amorphous InGaZnO4 of low density (4.75 g/cm³), O atom (neighbours Ga at 1.88 Å (which has 3 O), Zn at 2.08 Å (4 O), In at 2.18 Å (5 O), In at 2.48 Å (6 O); 2.57 Å from the defect) at an O vacancy holding one H (charge +1; as H on metal; the missing O was bonded to 2 Ga and 1 Zn; nearest metals Ga at 1.7 Å, Ga at 1.9 Å, Zn at 2.3 Å, Ga at 3.6 Å and In at 3.8 Å) by HSE06 ΔSCF on r2SCAN geometries (remark: not checked against measurements; a learned potential made the glass; without the cell's charged background, about 0.2 eV higher per unit of positive charge) → ΔBE(O 1s) relative to the O mean in the defect-free film 0.59 eV